{"formula": "delta-TiH2", "sg": "Fm-3m", "case": "(111) surface, 12.8 Å film", "xc": "DFT-r2SCAN", "remark": "doubtful: it includes the strain energy of another functional's geometry", "E_surf [J m⁻²]": 1.38}
{"formula": "CrFeTe₂", "sg": "Imm2", "case": "(010)-oriented surface, 17.1 Å film", "xc": "AM05", "remark": "doubtful: it includes the strain energy of another functional's geometry", "E_surf [J m⁻²]": 0.83}
{"formula": "ORbTl", "sg": "P4/nmm", "case": "(100)-oriented surface, 7.6 Å film", "xc": "DFT-PBEsol", "E_surf [J m⁻²]": 0.13}
{"formula": "AuPZr₄", "sg": "P4/mcc", "case": "(101)-oriented surface, 8.3 Å film", "xc": "DFT-PBEsol", "E_surf [J m⁻²]": 1.80}
{"formula": "cubic GaMn₃", "sg": "Fm3̄m", "case": "(110)-oriented surface, 6.0 Å film", "xc": "DFT-PBEsol", "remark": "not the ground state; doubtful", "E_surf [J m⁻²]": 1.97}
{"formula": "ordered Hg₀.₅Cd₀.₅Se", "sg": "P3m1", "case": "(112̄0)-oriented surface, 6.6 Å film", "xc": "RPBE", "remark": "doubtful: it includes the strain energy of another functional's geometry", "E_surf [J m⁻²]": 0.11}
{"formula": "CdCl₂", "sg": "Pnnm", "case": "(001)-oriented surface, 7.8 Å film", "xc": "PET-OMat-S (machine-learned potential)", "E_surf [J m⁻²]": 0.13}
{"formula": "ordered LiCl₀.₅Br₀.₅", "sg": "P4/mmm", "case": "(110)-oriented surface, 10.7 Å film", "xc": "DFT-PBEsol", "remark": "doubtful: it includes the strain energy of another functional's geometry", "E_surf [J m⁻²]": 0.22}
{"formula": "CoAg", "sg": "P-6m2", "case": "(11-20) surface, 4.1 Å film", "xc": "DFT-PBE", "E_surf [J m⁻²]": 1.16}
{"formula": "C₂TaY", "sg": "R3̄m", "case": "(112̄0)-oriented surface, 6.5 Å film", "xc": "PET-OMat-S (machine-learned potential)", "E_surf [J m⁻²]": 2.13}
{"formula": "monoclinic Ba₂BiO₆Ta", "case": "(010)-oriented surface, 9.1 Å film", "xc": "SevenNet-0 (machine-learned potential)", "E_surf [J m⁻²]": 0.73}
{"formula": "alpha-ThSi2-type LaSi₂", "case": "(100)-oriented surface, 10.7 Å film", "xc": "DFT-PBE", "remark": "doubtful: it includes the strain energy of another functional's geometry", "E_surf [J m⁻²]": 1.01}
{"formula": "akimotoite (MgSiO3)", "sg": "R-3", "case": "(10-11) surface, 8.0 Å film", "xc": "MACE-MPA-0 (machine-learned potential)", "E_surf [J m⁻²]": 1.58}
{"formula": "hcp Zn", "sg": "P63/mmc", "case": "(10-10) surface, 9.1 Å film", "xc": "DFT-PBE", "E_surf [J m⁻²]": 0.65, "observed": "Zn (hcp, P63/mmc): mean surface energy 0.8 J/m²"}
{"formula": "Au", "case": "(111)-oriented surface, 12.0 Å film", "xc": "WC", "remark": "doubtful: it includes the strain energy of another functional's geometry", "E_surf [J m⁻²]": 1.03, "observed": "Au (Fm-3m): mean surface energy 1.41 J/m² (at melting point, in vacuum, zero creep)"}
{"formula": "HfSnO4", "sg": "Cmmm", "case": "(100) surface, 6.8 Å film", "xc": "DFT-PBE", "remark": "doubtful: it includes the strain energy of another functional's geometry", "E_surf [J m⁻²]": 0.71}
{"formula": "CuTi", "sg": "P4/mmm", "case": "(110)-oriented surface, 9.3 Å film", "xc": "DFT-PBE", "remark": "doubtful: it includes the strain energy of another functional's geometry", "E_surf [J m⁻²]": 1.66}
{"formula": "Cs2YAgF6", "sg": "Fm-3m", "case": "(110) surface, 6.6 Å film", "xc": "DFT-r2SCAN", "E_surf [J m⁻²]": 0.31}
{"formula": "FeNi₂Pd", "sg": "I4/mmm", "case": "(100)-oriented surface, 7.3 Å film", "xc": "MACE-MPA-0 (machine-learned potential)", "E_surf [J m⁻²]": 2.06}
{"formula": "PbSe₅Sn₄", "sg": "I4/mmm", "case": "(100)-oriented surface, 6.3 Å film", "xc": "r2SCAN+rVV10", "remark": "doubtful: it includes the strain energy of another functional's geometry", "E_surf [J m⁻²]": 0.64}
{"formula": "Cd2ZnS3", "sg": "I-4m2", "case": "(100) surface, 4.1 Å film", "xc": "PET-MAD-S 1.6+D3(BJ) (machine-learned potential)", "E_surf [J m⁻²]": 0.52}
{"formula": "ordered TaAs₀.₅P₀.₅", "sg": "P6̄m2", "case": "(112̄0)-oriented surface, 10.1 Å film", "xc": "DFT-PBE", "E_surf [J m⁻²]": 2.24}
{"formula": "zinc-blende GaP", "sg": "F-43m", "case": "(110) surface, 15.6 Å film", "xc": "PET-OMAD-S+D3(BJ) (machine-learned potential)", "E_surf [J m⁻²]": 1.20, "observed": "surface energy 1.9 J/m² (zinc-blende, (110) face)"}
{"formula": "L12 Fe₃Pd", "case": "(111)-oriented surface, 8.5 Å film", "xc": "r2SCAN+rVV10", "remark": "doubtful: it includes the strain energy of another functional's geometry", "E_surf [J m⁻²]": 2.33}